SevenNet-l3i5 (machine-learned potential) predicts that MnSc2SiN4 (No. 187) (remark: doubtful: it relaxed to a cell whose proportions differ from the given one's by over 8%; without LO-TO splitting) has a highest Γ-point phonon frequency of 600 cm⁻¹.

DFT-PBE gives CaF2-type CoSi2 (+0.5% axial strain in the [111] direction) (remark: without LO-TO splitting) a highest Γ-point phonon frequency of 330 cm⁻¹.

DFT-PBEsol predicts that TiZrSr2O6 (No. 87) (-0.5% axial strain in the [001] direction) (remark: without LO-TO splitting) has a highest Γ-point phonon frequency of 812 cm⁻¹.

MACE-MPA-0 (machine-learned potential) predicts that AlCuTe2 (No. 156) (remark: without LO-TO splitting) has a highest Γ-point phonon frequency of 324 cm⁻¹.